With PBEsol, we obtain for the point defect Y(Sc) in ScTiCo2 (P4/mmm, #123) (1 in 8) a DOS within ~0.4 eV of EF of 0.816 states/eV per atom, a spin polarization near EF of 7.51 %, a total magnetization of the cell of 6.76 Bohr magnetons and a largest local spin magnetic moment μ_spin of 0.571 Bohr magnetons.
With BLYP, we obtain for a neutral H interstitial in Ta4CoP (P4/mcc) (24-atom cell) a DOS within ~0.4 eV of EF of 0.719 states/eV per atom.
Calculations on Sn substituting for Al (next to 4 Rh and 4 Ru) in Ru3RhAl4 (P4/mmm) (1 in 16) with r2SCAN (remark: doubtful) yield a DOS within ~0.4 eV of EF of 0.520 states/eV per atom.
Calculations on the point defect In(Zn) (site 1 of 2) in AgZn2Ga (R3m, #160) (25% In) with r2SCAN yield a DOS within ~0.4 eV of EF of 0.284 states/eV per atom.